Formula; System; Theory; Shortest distance from the molecule's Hf to an inhibitor's H [Å]; Height of the precursor's Hf above the undisturbed layer's top heavy atom [Å]; Net Bader charge of the adsorbed molecule [e]
Cu(111) (clean surface); "(cyclopentadienyl)tris(dimethylamido)hafnium adsorbed on a full inhibitor layer of isopropanol (bound by iPrOH → C3H7O* + ½ H2; 3.4 per nm²), 1.48 nm² supercell"; r2SCAN+rVV10; 3.01; 3.9; 0.01